| crystal | symmetry | system | functional | result |
|---|---|---|---|---|
| In<sub>4</sub>NP<sub>2</sub>As | Pmm2 | C on the N site (C<sub>N</sub>), 1-in-4 replacement | r²SCAN+D3(BJ) | DOS near E<sub>F</sub> (about ±0.4 eV) 0.166 states/eV per atom |
| YTa<sub>2</sub>N<sub>4</sub> (yttrium tantalum nitride) | Cmcm | neutral C interstitial defect (C<sub>i</sub>), 42-atom host supercell | BLYP | DOS near E<sub>F</sub> (about ±0.4 eV) 0.031 states/eV per atom |
| CrIn<sub>2</sub>Se<sub>4</sub> (chromium indium selenide) | Imma | - | HSE06 | DOS near E<sub>F</sub> (about ±0.4 eV) 0.198 states/eV per atom; near-E<sub>F</sub> spin polarization 18.28 %; largest atomic spin magnetic moment 3.444 μ_B |
| Ni<sub>2</sub>YLa<sub>2</sub>B<sub>2</sub>N<sub>3</sub> | I4/mmm | C on the N site (C<sub>N</sub>) (next to 1 B), 1-in-15 replacement | LDA | DOS near E<sub>F</sub> (about ±0.4 eV) 0.368 states/eV per atom |
| L11 CuPt | - | Pb on the Cu site (Pb<sub>Cu</sub>), 1-in-16 replacement | TASK | DOS near E<sub>F</sub> (about ±0.4 eV) 0.433 states/eV per atom |
| Ba2AgZn4Ge3 | P-4m2 | neutral Zn vacancy (site 1 of 3), 40-atom cell | r²SCAN+SOC | DOS near E<sub>F</sub> (about ±0.4 eV) 0.357 states/eV per atom |
| Cu | Fm-3m | vanadium at a substitutional site, 1-in-27 replacement | HSE06 | DOS near E<sub>F</sub> (about ±0.4 eV) 0.279 states/eV per atom; near-E<sub>F</sub> spin polarization 2.77 %; total magnetization of the cell 3.098 μ_B; largest atomic spin magnetic moment 2.456 μ_B |
| W<sub>2</sub>TiMoS<sub>8</sub> (tungsten titanium molybdenum sulfide) | P3m1 | neutral S monovacancy (V<sub>S</sub>) (site 6 of 8), 48-atom host supercell | LDA | DOS near E<sub>F</sub> (about ±0.4 eV) 0.171 states/eV per atom |
| Sr2Mg5In3 | P-4m2 | neutral Sr interstitial, 30-atom cell | optB88-vdW | DOS near E<sub>F</sub> (about ±0.4 eV) 0.415 states/eV per atom |
| Hf<sub>2</sub>PdH<sub>2</sub> (hafnium palladium hydride) | I4/mmm | neutral Hf monovacancy (V<sub>Hf</sub>), 25-atom host supercell | PBEsol | DOS near E<sub>F</sub> (about ±0.4 eV) 0.527 states/eV per atom |
| L12 PdCu3 | Pm-3m | Sb substituting for Pd, 1 in 8 | r²SCAN | DOS near E<sub>F</sub> (about ±0.4 eV) 0.283 states/eV per atom |
| intermetallic RuRh<sub>4</sub>Al<sub>5</sub> | P4/mmm | - | HSE03 | DOS near E<sub>F</sub> (about ±0.4 eV) 0.181 states/eV per atom |